{"compound": "orthorhombic Ni5Ag3", "space_group": "Cmmm", "method": "HISS", "mean density of states in a window of roughly ±0.4 eV centred on E_F [states/eV per atom]": 0.265, "spin polarisation in the vicinity of the Fermi level [%]": -14.89, "maximum spin magnetic moment on a single atom [μB]": 0.992}
{"compound": "V4ZnGeC2", "space_group": "P-6m2", "method": "rVV10", "mean density of states in a window of roughly ±0.4 eV centred on E_F [states/eV per atom]": 0.666}
{"compound": "monoclinic SrIn2P2", "space_group": "C2/m", "method": "r2SCAN", "unit-cell edge length a [Å]": 7.150, "cell parameter along the b axis [Å]": 4.129, "c [Å]": 9.273, "density [g/cc]": 4.760, "mean NN distance [Å]": 2.727, "average distance d_avg from Sr to the 6 nearest atoms [Å]": 3.082}
{"compound": "americium oxybromide", "system": "Y dopant on an Am site (Y_{Am}) in a sheet, 12.5% Y-doped", "method": "PBEsol", "remark": "doubtful", "mean density of states in a window of roughly ±0.4 eV centred on E_F [states/eV per atom]": 1.347, "spin polarisation in the vicinity of the Fermi level [%]": 100}
{"compound": "trigonal ordered Mg0.5Cd0.5S", "space_group": "P3m1", "system": "Mn dopant on a Cd site (Mn_{Cd}) (site 2 of 3), 1 out of 9", "method": "r2SCAN", "energy of substitution [eV]": -0.63}
{"compound": "rhombohedral ordered W0.6Mo0.4", "space_group": "R-3m", "system": "(0001) slab, t_film = 13.6 Å", "method": "r2SCAN+rVV10", "mean density of states in a window of roughly ±0.2 eV centred on E_F [states/eV per atom]": 0.568}
{"compound": "tetragonal Hf3Te2", "space_group": "I4/mmm", "system": "I dopant on a Te site (I_{Te}), 1 out of 10", "method": "LDA", "mean density of states in a window of roughly ±0.4 eV centred on E_F [states/eV per atom]": 0.625}
{"compound": "monoclinic CoCrS2Br2", "space_group": "P2_1/m", "method": "r2SCAN+rVV10", "calculated bandgap [eV]": 0.43}
{"compound": "trigonal Sc9Bi3CN2", "space_group": "P-3m1", "method": "optB88-vdW", "remark": "doubtful: it includes the strain energy of another functional's geometry", "mixing enthalpy with respect to Pm-3m Sc3BiN and Pm-3m Sc3BiC [meV per atom]": -1.793}
{"compound": "LiLuTe2", "space_group": "R-3m", "system": "(11-20) surface, 10.5 Å film", "method": "r2SCAN", "E_surf [J/m2]": 0.66}
{"compound": "CuGaSn3O8", "space_group": "Cm", "system": "neutral Sn vacancy (site 2 of 2), 26-atom cell", "method": "OFR2", "mean density of states in a window of roughly ±0.4 eV centred on E_F [states/eV per atom]": 0.352}
{"compound": "hcp barium", "space_group": "P6_3/mmc", "system": "(0001) slab, t_film = 7.1 Å", "method": "r2SCAN", "mean NN distance [Å]": 4.387, "film thickness t from the outermost nuclear positions [Å]": 3.531, "shortest interatomic distance d_min [Å]": 4.387}
{"compound": "Ga6PSb5", "space_group": "Pm", "system": "neutral Sb vacancy (site 2 of 5), 24-atom cell, from the pure elements", "method": "PET-OMat-S (machine-learned potential)", "E_f [eV]": 2.29}
{"compound": "monoclinic zinc molybdate", "system": "Si dopant on a Zn site (Si_{Zn}), 1 out of 4", "method": "r2SCAN+D3(BJ)", "remark": "doubtful", "cell spin magnetic moment [μB]": 2}
{"compound": "rhombohedral Ti2Pt2GeSi", "space_group": "R3m", "method": "r2SCAN", "formation energy per atom [eV atom⁻¹]": -1.02}
{"compound": "monoclinic FeMn2Pd2Ni3", "space_group": "P2/m", "method": "AM05", "remark": "not the ground state", "magnetic moment per atom [μ_B/atom]": 1.62}
{"compound": "B2 ScZn", "space_group": "Pm-3m", "system": "(110) slab, t_film = 9.3 Å", "method": "LDA", "remark": "doubtful: it includes the strain energy of another functional's geometry", "E_surf [J/m2]": 1.74}
{"compound": "monoclinic ordered As2Te0.5S2.5", "space_group": "Cm", "method": "PET-OMat-S+D3(BJ) (machine-learned potential)", "volume [Å3/atom]": 21.9}
{"compound": "titanium aluminum carbide 312 MAX phase", "system": "B dopant on a C site (B_{C}), 1 out of 16", "method": "r2SCAN", "unit-cell edge length a [Å]": 3.075, "c [Å]": 18.68, "mean distance between the dopant and its 6 nearest neighbours [Å]": 2.174, "volume change per atom [%]": 0.615}
{"compound": "TaVRh6", "space_group": "P4/mmm", "system": "neutral H interstitial, 32-atom cell, from the pure elements", "method": "rMS-RPBEl", "remark": "doubtful: it includes the strain energy of another functional's geometry", "E_f [eV]": 0.45}
{"compound": "monoclinic Zr10FeSb5", "space_group": "C2", "system": "Sc dopant on a Zr site (Sc_{Zr}) (6-fold site), 1 out of 20", "method": "optPBE-vdW", "remark": "doubtful: it includes the strain energy of another functional's geometry", "energy of substitution [eV]": -0.10}
{"compound": "tetragonal Ni2AuZn", "space_group": "I-4m2", "method": "SevenNet-l3i5 (machine-learned potential)", "Hill-averaged shear modulus G_H [GPa]": 34.16, "E_VRH [GPa]": 94.77, "elastic constant C11 [GPa]": 159.2, "elastic constant C12 [GPa]": 131.6, "elastic constant C13 [GPa]": 126.0, "elastic constant C33 [GPa]": 177.4}
{"compound": "hexagonal VNiP", "space_group": "P-62m", "system": "neutral vacancy on the Ni sublattice (v_{Ni}), 27-atom cell, chemical potentials of the pure elements", "method": "optB88-vdW", "remark": "doubtful: it includes the strain energy of another functional's geometry", "E_f [eV]": 0.85}
{"compound": "monoclinic ordered GaSe0.5S0.5", "space_group": "Pm", "system": "two-dimensional (2D) nanosheet, 1 monolayer", "method": "HSE06+D3(BJ)", "ionization potential (IP) [eV]": 6.53}